Computed values

The reaction Mo(CO)6 → Mo(CO)5* + CO at a full inhibitor layer of methanesulfonic acid (bound by MeSO3H + OH* → CH3SO3* + H2O; 3.4 per nm²) on a-SiO2 slab with 4.1 surface OH per nm² (1.45 nm² slab cell, gas phase at 10 Pa) was studied in transition-state theory on ωB97M-V//r2SCAN+rVV10 (remark: not checked against measurements; one patch of a glass that a learned potential made; the slab has a lower form; with estimated vibrations), where its log10 of the net rate per site in s⁻¹ at 150 °C, ignoring competing reactions equals -14.9, its log10 of the net rate per site in s⁻¹ at 250 °C, ignoring competing reactions equals -12.1 and its log10 of the net rate per site in s⁻¹ at 350 °C, ignoring competing reactions equals -10.2.

The reaction nPrCOOH → C4H7O2* + H* (by C-H scission; nPrCOOH = butanoic acid) on bare Ru(0001) (1.01 nm² cell, gas at 10 Pa) was studied in transition-state theory on rev-vdW-DF2//r2SCAN+rVV10 (remark: this method missed its lab check on sticking probabilities; assumes that the H is carried off), where its log10 of the net rate per site in s⁻¹ at 150 °C, ignoring competing reactions equals 4.4, its log10 of the net rate per site in s⁻¹ at 250 °C, ignoring competing reactions equals 4.4, its log10 of the net rate per site in s⁻¹ at 350 °C, ignoring competing reactions equals 4.3 and its log10 of the net rate per site in s⁻¹ at 450 °C, ignoring competing reactions equals 4.0.

Within transition-state theory on optB88-vdW//r2SCAN+rVV10, the reaction O-H* + HfCl4 → O-HfCl3* + HCl at a full inhibitor layer of pyridine (bound by pyridine + H* → C5H6N*; 1.4 per nm²), less one molecule per cell, on a-TiO2 slab with 4.1 surface OH per nm² (1.46 nm² slab cell, gas phase at 10 Pa) (remark: not checked against measurements; one patch of a glass that a learned potential made; with estimated vibrations) is found to have a log10 of the net rate per site in s⁻¹ at 150 °C, ignoring competing reactions of -3.1, a log10 of the net rate per site in s⁻¹ at 250 °C, ignoring competing reactions of 0.0 and a log10 of the net rate per site in s⁻¹ at 350 °C, ignoring competing reactions of 2.1.

Within transition-state theory on r2SCAN+rVV10, the reaction [C2H3O2]* + MoO2Cl2 → Cl* + [C2H3O2]MoO2Cl* at a full inhibitor layer of acetic acid (bound by AcOH → C2H3O2* + ½ H2; 5.6 per nm²) on clean TiN(100) (1.78 nm² slab cell, gas phase at 10 Pa) (remark: not checked against measurements; from a constrained structure, not a true saddle; in the adsorbed product the ligand only bridges to the surface; the adsorbed precursor is ionized, so this holds only at about one per cell; the product can fall back, so it assumes a further step that takes 1 s; with estimated vibrations) is found to have a log10 of the net rate per site in s⁻¹ at 250 °C, ignoring competing reactions of -14.0, a log10 of the net rate per site in s⁻¹ at 400 °C, ignoring competing reactions of -14.3 and a log10 of the net rate per site in s⁻¹ at 550 °C, ignoring competing reactions of -14.4.

The reaction [C5H7O2]* + MoO2Br2 → Br* + [C5H7O2]MoO2Br at a full inhibitor layer of acetylacetone (enol) (bound by Hacac + NH2* → C5H7O2* + NH3; 3.4 per nm²), less one molecule per cell, on a-Si3N4 slab terminated by NH2 (4.3 nm⁻²) and NH (4.3 nm⁻²) (1.16 nm² slab cell, gas phase at 10 Pa) was studied in transition-state theory on rev-vdW-DF2//r2SCAN+rVV10 (remark: not checked against measurements; its edge-sharing tetrahedra may be unusually reactive; one patch of a glass that a learned potential made; the slab has a lower form; with estimated vibrations), where its log10 of the net rate per site in s⁻¹ at 250 °C, ignoring competing reactions equals -18.4, its log10 of the net rate per site in s⁻¹ at 400 °C, ignoring competing reactions equals -14.4 and its log10 of the net rate per site in s⁻¹ at 550 °C, ignoring competing reactions equals -11.7.

Within transition-state theory on rev-vdW-DF2//r2SCAN+rVV10, the reaction [C6H17N2Si]* + HfCl4 → Cl* + [C6H17N2Si]HfCl3* at a full inhibitor layer of bis(dimethylamino)dimethylsilane (bound by SiMe2(NMe2)2 → SiC6H17N2* + ½ H2; 2.0 per nm²) on clean Mo(110) (1.54 nm² slab cell, gas phase at 10 Pa) (remark: not checked against measurements; an unconfirmed saddle; the product can fall back, so it assumes a further step that takes 1 s; with estimated vibrations) is found to have a log10 of the net rate per site in s⁻¹ at 150 °C, ignoring competing reactions of -6.2, a log10 of the net rate per site in s⁻¹ at 250 °C, ignoring competing reactions of -6.4 and a log10 of the net rate per site in s⁻¹ at 350 °C, ignoring competing reactions of -7.5.

Within transition-state theory on r2SCAN+rVV10, the reaction O-H* + MoCl5 → O-MoCl4* + HCl at a full inhibitor layer of 1,3-diisopropylimidazol-2-ylidene (bound by IiPr → IiPr*; 0.9 per nm²) on a-Al2O3 slab with 7.2 surface OH per nm² (1.11 nm² slab cell, gas phase at 10 Pa) (remark: not checked against measurements; one patch of a glass that a learned potential made; the slab has a lower form; with estimated vibrations) is found to have a log10 of the net rate per site in s⁻¹ at 250 °C, ignoring competing reactions of 4.1, a log10 of the net rate per site in s⁻¹ at 400 °C, ignoring competing reactions of 4.1 and a log10 of the net rate per site in s⁻¹ at 550 °C, ignoring competing reactions of 4.0.

The reaction [C5H7O2]* + Ru(dmbd)(CO)3 → [C5H7O2]Ru(dmbd)(CO)2* + CO (Ru(dmbd)(CO)3 = tricarbonyl(2,3-dimethylbutadiene)ruthenium) at a full inhibitor layer of acetylacetone (enol) (bound by Hacac → C5H7O2* + ½ H2; 2.7 per nm²) on clean Cu(111) (1.48 nm² slab cell, gas phase at 10 Pa) was studied in transition-state theory on optB88-vdW//r2SCAN+rVV10 (remark: not checked against measurements; with estimated vibrations), where its log10 of the net rate per site in s⁻¹ at 150 °C, ignoring competing reactions equals -19.4, its log10 of the net rate per site in s⁻¹ at 250 °C, ignoring competing reactions equals -16.4 and its log10 of the net rate per site in s⁻¹ at 350 °C, ignoring competing reactions equals -14.3.

The reaction Hf(NMe2)4 → Hf(NMe2)3* + NMe2* (Hf(NMe2)4 = tetrakis(dimethylamido)hafnium) at a full inhibitor layer of methanesulfonic acid (bound by MeSO3H → CH3SO3* + ½ H2; 6.1 per nm²) on clean W(110) (1.48 nm² slab cell, gas phase at 10 Pa) was studied in transition-state theory on rev-vdW-DF2//r2SCAN+rVV10 (remark: not checked against measurements; an inhibitor lifts off the surface, over an unknown barrier; from a constrained structure, not a true saddle; includes a rearrangement of the surface; the final products' energy is unknown; the inhibitors move aside, over an unknown barrier; with estimated vibrations), where its log10 of the net rate per site in s⁻¹ at 150 °C, ignoring competing reactions equals -46.8, its log10 of the net rate per site in s⁻¹ at 250 °C, ignoring competing reactions equals -39.2 and its log10 of the net rate per site in s⁻¹ at 350 °C, ignoring competing reactions equals -34.0.

Within transition-state theory on optB88-vdW//r2SCAN+rVV10, the reaction SiMe2(nBu)(NMe2) → SiMe2(nBu)* + NMe2* (SiMe2(nBu)(NMe2) = butyl(dimethylamino)dimethylsilane) on a-HfO2 slab with 6.7 surface OH per nm² (1.19 nm² slab cell, gas phase at 10 Pa) (remark: r2SCAN+rVV10 missed its lab check on sticking probabilities; a lower path may exist; crowded by its periodic images; one patch of a glass that a learned potential made; the product can fall back, so it assumes a further step that takes 1 s; with estimated vibrations) is found to have a log10 of the net rate per site in s⁻¹ at 150 °C, ignoring competing reactions of -20.5, a log10 of the net rate per site in s⁻¹ at 250 °C, ignoring competing reactions of -19.5, a log10 of the net rate per site in s⁻¹ at 350 °C, ignoring competing reactions of -19.2 and a log10 of the net rate per site in s⁻¹ at 450 °C, ignoring competing reactions of -19.0.